* Fe1 Ge1 Ru4 Zn2 [P4/mmm]: DFT-r2SCAN magnetic moment 0.00 μB/atom